r2SCAN+D4 gives tetradymite-type Bi2Te2Se (space group R-3m, no. 166) a magnetic moment per atom of 0.00 Bohr magnetons per atom. PBE gives HgNi2S2 (space group I4/mmm, no. 139) a magnetic moment per atom of 0.00 Bohr magnetons per atom. r²SCAN predicts that LaScCu4 (space group P6/mmm, no. 191) has a magnetic moment per atom of 0.00 Bohr magnetons per atom. r2SCAN+rVV10 gives tellurium (Te) (space group R-3m, no. 166) a magnetic moment per atom of 0.00 Bohr magnetons per atom.